First-principles data

1. (101) surface of α-cristobalite SiO2 with 4.9 Q³ silanols/nm², band of the torsion of CH3 bonded to N (mixed with the skeletal bend at Hf bonded to three N and O; rock of CH3 bonded to N; 2 modes per cell) at the reacting site after the step Zn-O-H* + Hf(NMe2)4 → Zn-O-Hf(NMe2)3* + HNMe2 (earlier: ZnMe2 binds at O-H and loses Me as CH4, then H2O replaces the grafted group's Me with OH, releasing CH4), 1.6 nm² cell: rev-vdW-DF2 (remark: not checked against measurements; the product may have lower forms) infrared intensity (per cell, field normal to the surface) 5.3 km/mol